compound & system & theory & remark & result \\
\hline
the reaction HCOOH* → COOH* + H* on Ru(0001) precovered with 11.8 F per nm² & 1.02 nm² cell & rev-vdW-DF2 & - & transition-state C–H bond length for the bond being broken 1.42 angstrom; modulus of the imaginary harmonic frequency of the transition structure on a rigid slab 480 cm⁻¹; net adsorbate charge at the transition state from Bader analysis 0.10 e; zero-point energy contribution to the forward activation barrier -0.14 eV \\
the reaction CHCCCHCHO* + O* → CHCCCHCO* + OH* on Ir(100) & - & rev-vdW-DF2 & - & transition-state C–H bond length for the bond being broken 1.41 angstrom; TS H···O distance (bond formation) 1.21 angstrom; modulus of the imaginary harmonic frequency of the transition structure on a rigid slab 1398 cm⁻¹; net adsorbate charge at the transition state from Bader analysis -1.39 e; zero-point energy contribution to the forward activation barrier -0.15 eV \\
the reaction CH3CH(CH3)OH* → CH3CH(CH2)OH* + H* on Mo(110) precovered with 5.3 I per nm² & 1.12 nm² cell & rev-vdW-DF2 & the barrier may be too high, as the path starts above the reactants' lowest state & transition-state C–H bond length for the bond being broken 1.53 angstrom; modulus of the imaginary harmonic frequency of the transition structure on a rigid slab 976 cm⁻¹; net adsorbate charge at the transition state from Bader analysis -0.43 e; zero-point energy contribution to the forward activation barrier -0.17 eV \\
CH4* dissociation to CH3* + H* at the (100) surface of rhodium & - & rev-vdW-DF2 & - & transition-state C–H bond length for the bond being broken 1.53 angstrom; modulus of the imaginary harmonic frequency of the transition structure on a rigid slab 814 cm⁻¹; net adsorbate charge at the transition state from Bader analysis -0.04 e; zero-point energy contribution to the forward activation barrier -0.12 eV \\
reaction Me-amd* → CH3NC(CH3)NCH2* + H* on the Co/Si-terminated CoSi2(110) surface & Me-amd: N,N'-dimethylacetamidinate & rev-vdW-DF2 & - & transition-state C–H bond length for the bond being broken 1.56 angstrom; modulus of the imaginary harmonic frequency of the transition structure on a rigid slab 751 cm⁻¹; net adsorbate charge at the transition state from Bader analysis -1.19 e; zero-point energy contribution to the forward activation barrier -0.16 eV \\
reaction Cu(Cp)* → Cu(cyclo[CCHCHCHCH])* + H* on Al/Cu-terminated θ-CuAl2(101) & - & rev-vdW-DF2 & - & transition-state C–H bond length for the bond being broken 1.76 angstrom; modulus of the imaginary harmonic frequency of the transition structure on a rigid slab 1067 cm⁻¹; net adsorbate charge at the transition state from Bader analysis -1.75 e; zero-point energy contribution to the forward activation barrier -0.17 eV \\
CH3CH2CH3(ads) → CH3CH2CH2(ads) + H(ads) on Al-terminated NiAl(100) & - & rev-vdW-DF2 & - & transition-state C–H bond length for the bond being broken 1.48 angstrom; modulus of the imaginary harmonic frequency of the transition structure on a rigid slab 1282 cm⁻¹; net adsorbate charge at the transition state from Bader analysis -0.75 e; zero-point energy contribution to the forward activation barrier -0.17 eV \\